formula & case & theory & remark & disproportionation energy U_eff for 2 D^q → D^(q+1) + D^(q−1), q = +1 [eV] \\
\hline
substitutional Si on the C site near the SiO2/4H-SiC(1-100) interface & 4H-SiC region, 1.9 Å from interface no. 1, 4 Si in the site's first coordination shell & HISS & one site in one model; the same calculation in HSE06 missed its lab check & 0.83 \\